First-principles data

| Formula | Functional | Remark | d(I_ads–Mo_surf), shortest [angstrom] | d(Si_ads–Mo_surf), shortest [angstrom] | d(H_ads–Mo_surf), shortest [angstrom] | Length of the I–Si bond in the adsorbed state [angstrom] | Length of the Si–H bond in the adsorbed state [angstrom] |
|---|---|---|---|---|---|---|---|
| SiHI2* on Mo(111) | rev-vdW-DF2 | some starts fell apart, so it may be short-lived | 2.91 | 2.35 | 2.04 | 2.65 | 1.60 |